According to r2SCAN meta-GGA, off-center substitutional B at the Ni site in Ni2Si (dinickel silicide) [Pnma, #62] (the 4c Ni site whose nearest neighbor is Si at 2.29 Å) (remark: a host atom left its site as it relaxed; another form has nearly the same energy) has a relaxation volume (192-site supercell) of 0.6 Å³, a distance from the defect atom to the nearest Si atom of 2.02 Å, a displacement of the B defect atom from the center of its site of 0.96 Å and a Bader charge of the B defect atom of -1.19 e.

According to HSE06 hybrid DFT, As-site Se in zinc-blende boron arsenide (remark: a further charge may be stable; this method missed its lab check) has a highest stable charge of 1 e and a lowest stable charge of 0.00 e.

At the rev-vdW-DF2 level, intralayer interstitial Te in free-standing monolayer MoTe2 (2H phase) shows a most stable charge with Fermi level in mid gap of 0.00 e.

At the HSE06 on r²SCAN geometries level, 4H-SiC (P63mc) with Ge on 2.78% of the C sites (1.3×10²¹ cm⁻³) (periodic array of neutral dopants, site beside 4 Si (quasi-cubic), at the undoped r2SCAN lattice, site symmetry 3m, no spin-orbit coupling) (remark: not checked against measurements; another form is close in energy, and other methods may prefer it) shows a dopant scattering potential for electrons (rms matrix element times cell volume, between states 0.79 Å⁻¹ apart and 0.40 eV from the band edge) of 6 eV Å³.

At the a mean-field microkinetic model on optB88-vdW//rev-vdW-DF2 (worse than guessing on published processes) level, thermal ALD of IrAl on Al/Ir-terminated IrAl(110) from Ir(EtCp)(cod), then Al(CH3)2Cl, then H2 (doses: 10 Pa for 2 s then 100 Pa for 10 s then 100 Pa for 10 s, with 5 s purges, cod: 1,5-cyclooctadiene) (remark: this model missed its lab check; the model has no sink for the precursor's carbon, so any that stays limits growth; saturation is unsure, as dense layers rebuild the surface; no growth of IrAl; that may be false, as this functional puts deposition too far uphill; not yet steady) shows a net Al growth per cycle (300 °C) of 0.10 atoms/nm² and a net Ir growth per cycle (300 °C) of 0.011 atoms/nm².

According to harmonic transition-state theory on RPBE//rev-vdW-DF2, NBN* dissociation to BN* + N* at the (321) surface of molybdenum has a log10 of the forward rate constant in s⁻¹ (200 °C) of 3.2, a log10 of the forward rate constant in s⁻¹ (300 °C) of 4.8, a log10 of the forward rate constant in s⁻¹ (400 °C) of 6.0 and a log10 of the backward rate constant in s⁻¹ (300 °C, per site at unit coverages) of 3.8.

According to r2SCAN meta-GGA, an O atom (bonded to 1 Ga and 2 Zn; 2.86 Å from the defect) at an O vacancy holding one H (charge -1; as H on metal; the missing O was bonded to 1 In, 1 Ga and 1 Zn; nearest metals Ga at 1.4 Å, In at 1.7 Å, Zn at 2.2 Å, Zn at 3.3 Å and In at 3.5 Å) in amorphous InGaZnO4 (remark: not checked against measurements; a learned potential made the glass; metals trap two of the electrons, and in HSE06 such forms are almost never as stable as charge +1; without the cell's charged background, about 0.2 eV higher per unit of positive charge; with the core hole its sign may differ) has an initial-state O 1s binding-energy shift (relative to its element's mean in the defect-free film) of -0.20 eV and an initial-state O 1s binding-energy shift (relative to the same atom without the defect) of 0.01 eV.

At the DFT (PBEsol) level, a random distribution of interstitial oxygen in TiAl (titanium aluminide) [P4/mmm, #123] (2.9 per 100 lattice sites) shows a density of states at the Fermi level of 0.84 states/(eV atom).

At the RPBE on rescaled r²SCAN geometries level, an extra F atom in amorphous Ti37Al27C36 (in one cell, at the most stable site, with nearby atoms Al 1.82, Ti 2.12, Ti 2.16 Å away, without zero-point energy) (remark: not checked against measurements; a cell of the glass isn't fully settled; a learned potential made the glass) shows a solution energy at the most stable site (per atom, from F2 gas) of -3.51 eV.

According to ωB97M-V/SMD//B3LYP-D4 with no outer waters, [Cu(C6H5O2)(OH)]⁻ dissolved in water (linear, singlet, ligand bound by 1 phenolic O, protonated at phenolic O; ligand, in any protonation state: catecholate) has a Wiberg bond order from Cu to the ligand's phenolic O of 0.25 and a Wiberg bond order from Cu to hydroxide of 0.30.

According to ωB97M-V//r²SCAN+rVV10, the reaction [C2H6N]* + HfCl4 → Cl* + [C2H6N]HfCl3* at a full inhibitor layer of (dimethylamino)trimethylsilane (bound by SiMe3(NMe2) → SiC3H9* + C2H6N*; 0.8 per nm²) on clean, unfunctionalized surface of amorphous HfO2 (1.19 nm² cell) (remark: not checked against measurements; in the adsorbed product the ligand only bridges to the surface; one patch of a glass that a learned potential made; other bonds change too) has a reaction energy (from the separated reactants to the adsorbed products) of -4.05 eV.

At the r2SCAN meta-GGA level, an O atom (bonded to 1 In, 1 Ga and 1 Zn; 3.33 Å from the defect) at an O vacancy (charge 0; the missing O was bonded to 2 In and 1 Ga; nearest metals In at 1.6 Å, In at 1.8 Å, In at 2.7 Å, Ga at 2.8 Å and Ga at 3.4 Å) in amorphous In-Ga-Zn oxide (In:Ga:Zn = 2:1:1) (remark: such values missed their lab check; a learned potential made the glass) shows a quadrupole coupling C_Q of ¹⁷O of 5.70 MHz and a field-gradient asymmetry η of 0.41.

According to harmonic transition-state theory on rev-vdW-DF2, the surface reaction AlH3Cl(ads) + CoCl(ads) → AlH2Cl(ads) + CoHCl(ads) on Al/Co-terminated CoAl(110) (remark: this method missed its lab check on barriers; the program warned about an electronic state) has a log10 of the forward rate constant in s⁻¹ (200 °C, per site at unit coverages) of -1.6, a log10 of the forward rate constant in s⁻¹ (300 °C, per site at unit coverages) of 1.0, a log10 of the forward rate constant in s⁻¹ (400 °C, per site at unit coverages) of 2.8 and a log10 of the backward rate constant in s⁻¹ (300 °C, per site at unit coverages) of -4.5.

At the r²SCAN+rVV10 level, the band of the symmetric C-H stretch of CH3 bonded to C (3 modes per cell) at the reacting site after the step N-H* + Hf(NEtMe)4 → N-Hf(NEtMe)3* + HNEtMe on (10-10) face of AlN whose topmost Al atoms each carry one NH2 and whose topmost N atoms each carry one H (0.9 nm² cell) (remark: noisy force constants; the product may have lower forms) shows a harmonic wavenumber (intensity-weighted mean) of 3012 cm-1, an anharmonic wavenumber (Morse estimate) of 2884 cm-1 and a harmonic wavenumber with D in place of H of 2164 cm-1.

According to r²SCAN+rVV10, the etch step *MgF + HF(g) → *MgF-F + H (on 1 O) (HF splitting its H-F bond; once the site has reacted with 1 HF) on clean MgO(100) surface (1.41 nm² cell) (remark: not checked against measurements) has an adsorption energy before reaction (negative if bound) of -1.33 eV.

At the RPBE//rev-vdW-DF2 level, the reaction of CoH* with H* forming Co* and H2* on Co(0001) (remark: this method puts whole depositions too far uphill) shows a reaction energy (each species adsorbed separately) of 0.46 eV.

According to r²SCAN + T-matrix and Boltzmann transport, Zn-site Au in ZnO (zinc oxide) (charge -1, Au relaxed off the site, no free-carrier scattering, 1e20 defects/cm³) (remark: this method missed its lab check on dopants that give free carriers) has a mean phonon-defect scattering rate from the mass change alone (1.5 THz) of 10 ns⁻¹, a mean phonon-defect scattering rate from the mass change alone (2 THz) of 85 ns⁻¹, a mean phonon-defect scattering rate from the mass change alone (3 THz) of 29 ns⁻¹ and a mean phonon-defect scattering rate from the mass change alone (4 THz) of 26 ns⁻¹.

At the ωB97M-V//ωB97X-D3(BJ) level, dissociative electron attachment to gas-phase BClBr yielding BBr⁻ + Cl (remark: not checked against measurements) shows a thermochemical threshold energy at 0 K of 3.35 eV.

At the DFT-LDA level, (Ga + Sb)-doped rutile TiO2 (8-f.u. cell, Ti sites substituted with 1 Ga and 1 Sb) (lowest arrangement found, stress-free, space group Imm2, the ideal rutile cell's axes a ≤ b) (remark: the same calculation in PBEsol on the r2SCAN+rVV10 structure missed its lab check) shows an optical permittivity along a of 6.34, an optical permittivity along b of 6.34 and an optical permittivity along c of 7.41.

According to DFT (PBEsol), a single Ru adatom on Rh(1 ML, pseudomorphic)/Cu(111) (remark: not checked against measurements; functionals disagree on its spin; the added element's arrangement is assumed) has a hopping diffusion barrier in the easiest direction of 0.204 eV.

At the r2SCAN meta-GGA level, the hcp-Ru (31-43) twin GB shows a shortest Ru-Ru distance of 2.29 Å.

At the TASK level, hexagonal rhenium diboride [P6_3/mmc, #194] (remark: not checked against measurements) shows a Fermi surface area summed over both spins of 27.2 Å⁻², a mean Fermi velocity of 9.20 ×10⁵ m/s and a density of states at the Fermi level of 0.187 states/(eV atom).

At the r²SCAN+rVV10 level, an inhibitor layer of (3-aminopropyl)triethoxysilane (bound by APTES → SiC7H18NO2* + C2H5O*) on clean W(110) surface (1.48 nm² cell, 0.7 molecules per nm²) shows a mean length of the N-W bonds to the surface of 2.29 Å, a mean length of the Si-W bonds to the surface of 2.46 Å, a mean length of the O-W bonds to the surface of 2.24 Å, a mean Bader charge of a molecule's largest adsorbed fragment of -0.44 e and a change in the cell's dipole moment from the uninhibited surface (positive if its positive end points outward) of 1.54 e Å.

At the ωB97X-D3(BJ) level, gaseous SiMe(OMe)2⁺ (singlet, cation of: dimethoxo(methyl)silicon) shows a Hirshfeld charge on the Si atom of 0.78 e, a Hirshfeld charge on the methyl ligand of 0.14 e and a Hirshfeld charge on each methoxo ligand of 0.04 e.

According to one-shot HSE06 on r²SCAN+rVV10 orbitals and geometries, a Pca2_1 HfO2 (001) slab in vacuum (6 cation layers) (polar axis c, 1×2 cell, with 2 × (OH⁻ added on the positive face and H⁺ added on the negative face), doped with 1 Ta for Hf and 1 N for O per 52 Å² cell, dopants in the middle layers) (remark: not checked against measurements; sensitive to the arrangement of H; the k-mesh can miss a band edge) has an ionisation energy (polarization's positive face) of 6.87 eV, an ionisation energy (polarization's negative face) of 5.92 eV, an electron affinity (polarization's positive face) of 2.27 eV, an electron affinity (polarization's negative face) of 1.32 eV and a computed band gap (counting any surface states) of 4.60 eV.

At the RPBE level, Pd_3 on NH-terminated TiN(111), NH filling every site of the next N layer (unreacted with the surface) (remark: the same calculation in r2SCAN+rVV10 missed its lab check; a lower flat form between the capping groups may have been missed; an idealized termination) shows an energy of the heaped or upright form less the flat-lying form of 0.08 eV.

At the PW6B95-D3(BJ)//ωB97X-D3(BJ) level, the entrance-channel complex of the gas-phase ScCl3 + Al(CH3)3 → Sc(CH3)Cl2 + Al(CH3)2Cl exchange reaction (singlet) (remark: not checked against measurements) shows an enthalpy at 298 K relative to the separated reactants of -78.1 kJ/mol.

According to RPBE ΔSCF on r²SCAN+rVV10 geometries, a Cl atom (in ClIn; bonded to In) of reacted InCl3 (split into ClIn (on Rh) and 2 × Cl (on Rh)) on clean Rh(111) surface (coverage 1.01 per nm²) (remark: not checked against measurements; other products may be lower; a charge-transfer final state, so the main line may lie higher) has a core-level Cl 2p3/2 binding-energy shift (relative to Cl bonded to In in gaseous InCl3, after adding the adsorbate-free surface's work function) of -2.82 eV.

According to HSE06 (relaxed in HSE06), V_O in amorphous In-Ga-Zn-O (In:Ga:Zn = 4:1:1 at. ratio) (remark: a learned potential made the glass; not checked against measurements) has a standard deviation over samples of the long-range migration barrier from the deepest site (charge +2) of 0.24 eV.

At the r²SCAN ΔSCF level, the vacancy–vacancy complex (v_S–v_W) in tungstenite (tungsten disulfide) [P6_3/mmc, #194] (2H polytype, at the measured lattice, charge 0, atom: W with 5 S at 2.28 to 2.42 Å, 2.3 Å from the defect) (remark: such values missed their lab check, which had only other elements; less sure, as charge may have moved towards the hole) shows a core-level W 4f binding-energy shift (relative to the perfect crystal) of 0.09 eV and a final-state (screening) part of the W 4f shift (relative to the perfect crystal) of -0.15 eV.

According to DFT-LDA, tetragonal P42/nmc Hf0.5Zr0.5O2 with Eu substituting 18.8% of the cation sites and charge-compensating vacancies on 4.69% of the O sites (stress-free, one quasi-random Hf13Zr13Eu6O61 cell) (remark: the same calculation in r2SCAN+rVV10 missed its lab check; the tetragonal cell is distorted, and is tetragonal only on average; nearer to cubic than to tetragonal) has a mean static permittivity (at fixed strain) of 29.8, a lowest principal static permittivity (at fixed strain) of 26.8, a middle principal static permittivity (at fixed strain) of 28.7 and a highest principal static permittivity (at fixed strain) of 34.0.

At the PBEsol on rescaled r²SCAN geometries level, a freestanding [2-1-10]-oriented nanowire, 0.75 nm in diameter, of TaN (tantalum nitride) [P-6m2, #187] (12 atoms per repeat, as Ta6N6, 300 K, current along the wire) (remark: not checked against measurements; functionals differ widely on its moments) shows a ballistic conductance of 4.99 G₀, a ballistic conductance per cross-sectional area of 0.887 ×10¹⁵ S/m², a ratio to the bulk's ballistic conductance per area of 19.1, a ratio to the bulk's conductivity (at the same constant relaxation time) of 19.5 and a share of the ballistic conductance in the majority spin channel of 61 %.